Computed values

pair of (001) TiN electrodes separated by amorphous HfO$_2$ and amorphous SiO$_2$ (stack enriched in O by 1.7 atoms/nm²), Ti atom (bonded to 5 N at 2.05 to 2.25 Å and 1 Si at 2.87 Å; 1.9 Å from the defect's centre; in the electrode's outer plane against the amorphous SiO2) at an O vacancy (2.0 Å into the amorphous SiO2 from the electrode's outer plane) in a stack | PBEsol ΔSCF on r²SCAN geometries (remark: atoms' shifts narrowly missed their lab check; one small model of the interface; the stack has a lower, rebuilt form) | Ti 2p3/2 BE (vs. E$_F$, calibrated to one measured line): 455.85 eV | Ti 2p core-electron binding energy (CEBE) minus its mean inside the electrode without the defect: 0.28 eV | initial-state contribution to the Ti 2p core-level shift relative to the mean line position inside the electrode without the defect: 0.34 eV | screening contribution to the Ti 2p binding-energy shift, referenced to the average inside the electrode of the defect-free stack: -0.06 eV
bare Co(0001), Ti atom (in Cl2Ti; bonded to 2 Cl, and to 4 Co of the surface) of the adsorbed product of the step TiCl3* → TiCl2* + Cl* (earlier: TiCl4 dissociates at its bond to Cl), coverage 1.19 per nm² | r²SCAN ΔSCF on r²SCAN+rVV10 geometries (remark: its lab check passed, but had no case like this; its calibration, in a metal, may not carry over; the product may have lower forms; about the mean of a spin-split line; less sure for a transition metal in a compound) | Ti 2p3/2 binding energy (referenced to the Fermi level, calibrated to one measured line): 453.99 eV
clean (001)-oriented C54 TiSi$_2$ surface, surface Ti atom (bonded to 8 Si, and to I and Ti of the adsorbate; level with the adsorbate-free surface's top heavy atom; one of 2 alike) beside intact adsorbed TiI4, θ = 0.64 nm⁻² | r²SCAN ΔSCF on r²SCAN+rVV10 geometries (remark: its lab check passed, but had no case like this; the thin slab distorts; the surface is metastable, as it has a lower form; partly dissociated, with a bond stretched by over 18%; its calibration, in a metal, may not carry over) | Ti 2p3/2 binding energy (referenced to the Fermi level, calibrated to one measured line): 453.91 eV
bare TiN(100), surface Ti atom (bonded to 5 N, and to B of the adsorbate; 0.1 Å below the adsorbate-free surface's top heavy atom) beside the adsorbed product of the step BCl3 → BCl2* + Cl*, coverage 0.86 per nm² | RPBE ΔSCF on r²SCAN+rVV10 geometries (remark: its lab check passed, but had no case like this; its calibration, in a metal, may not carry over; the product may have lower forms) | Ti 2p3/2 binding energy (referenced to the Fermi level, calibrated to one measured line): 454.66 eV
TiN(001)/a-Ta$_2$O$_5$/TiN(001) MIM structure with 5.2 added oxygen atoms per nm², Ti atom (bonded to 4 O at 1.82 to 2.06 Å and 1 N at 1.95 Å; bonded to the added O; 1.9 Å into the amorphous Ta2O5 from the electrode's outer plane) at interstitial O (1.8 Å into the amorphous Ta2O5 from the electrode's outer plane) in a stack | r²SCAN ΔSCF (remark: atoms' shifts narrowly missed their lab check; one small model of the interface; includes a wider rearrangement of the stack; atoms move off their sites; a final state screened by an electron from the metal, up to 1 eV under the poorly screened one) | Ti 2p3/2 BE (vs. E$_F$, calibrated to one measured line): 456.58 eV | Ti 2p core-electron binding energy (CEBE) minus its mean inside the electrode without the defect: 1.53 eV
amorphous ZrO2 between TiN(001) electrodes with 5.2 more O per nm², Ti atom (bonded to 5 N at 2.03 to 2.16 Å and 1 O at 2.19 Å; bonded to the added O; 2.1 Å into the electrode from the electrode's outer plane) at O on N's site (4.3 Å into the electrode from the electrode's outer plane) in a stack | PBEsol ΔSCF on r²SCAN geometries (remark: atoms' shifts narrowly missed their lab check; one small model of the interface) | Ti 2p3/2 BE (vs. E$_F$, calibrated to one measured line): 455.80 eV | Ti 2p core-electron binding energy (CEBE) minus its mean inside the electrode without the defect: 0.27 eV | initial-state contribution to the Ti 2p core-level shift relative to the mean line position inside the electrode without the defect: 0.41 eV | screening contribution to the Ti 2p binding-energy shift, referenced to the average inside the electrode of the defect-free stack: -0.14 eV
adsorbate-free Ti (0001) facet, surface Ti atom (bonded to 2 H and 9 Ti, and to C of the adsorbate; level with the adsorbate-free surface's top heavy atom) beside reacted SiMe2(NMe2)2 (split into C4H10NSi (on Ti), 2 × H (on Ti) and C2H6N (on Ti)), θ = 0.84 nm⁻² | PBEsol ΔSCF on r²SCAN+rVV10 geometries (remark: its lab check passed, but had no case like this; other products may be lower) | Ti 2p3/2 binding energy (referenced to the Fermi level, calibrated to one measured line): 453.86 eV | XPS chemical shift of Ti 2p3/2 from the substrate component: 0.12 eV
hydroxylated anatase TiO$_2$ (001) facet with 4.7 singly coordinated OH groups per nm², surface Ti atom (bonded to 5 O, and to N of the adsorbate; 1.6 Å below the adsorbate-free surface's top heavy atom) beside intact adsorbed BuNH2, θ = 0.78 nm⁻² | r²SCAN ΔSCF on r²SCAN+rVV10 geometries (remark: the real surface's full reconstruction is left out; its calibration, in a metal, may not carry over; at best metastable, as a reacted form is lower; less sure for a transition metal in a compound) | Ti 2p3/2 BE (vs. E$_{vac}$ of the adsorbate-free surface, one-point calibration to experiment): 463.35 eV